{"compound": "Rb3La2AuO4", "space_group": "R-3m", "method": "r2SCAN", "density [g/cm³]": 5.95, "energy above competing phases [meV/atom]": 58, "cohesive energy [eV/atom]": 4.75}
{"compound": "GaMoO₃", "space_group": "R32, rhombohedral", "method": "r2SCAN+U+rVV10", "density [g/cm³]": 6.62, "energy above competing phases [meV/atom]": 14}
{"compound": "Cu₃PtO₄", "space_group": "P2/c, monoclinic", "method": "r2SCAN", "density [g/cm³]": 8.26, "energy above competing phases [meV/atom]": -2, "cohesive energy [eV/atom]": 4.31}
{"compound": "Cd₂FeOCl₅", "space_group": "C2/m, monoclinic", "method": "r2SCAN+U", "density [g/cm³]": 3.29, "energy above competing phases [meV/atom]": 119}
{"compound": "KTlAl₂O₄", "space_group": "R3, rhombohedral", "method": "r2SCAN", "density [g/cm³]": 5.11, "energy above competing phases [meV/atom]": 3, "cohesive energy [eV/atom]": 5.25}
{"compound": "BaPd₂H", "space_group": "Fd3̄m, cubic", "method": "r2SCAN", "density [g/cm³]": 8.08, "cohesive energy [eV/atom]": 3.66, "states at Fermi level [per eV per atom]": 0.128}
{"compound": "K₂B₂S₃O₁₃", "space_group": "C2, monoclinic", "method": "r2SCAN", "density [g/cm³]": 2.53, "energy above competing phases [meV/atom]": 42, "cohesive energy [eV/atom]": 4.85}
{"compound": "Na2NiCoO4", "space_group": "P2/m", "method": "r2SCAN", "density [g/cm³]": 4.96, "energy above competing phases [meV/atom]": 4, "cohesive energy [eV/atom]": 4.35, "states at Fermi level [per eV per atom]": 0.12}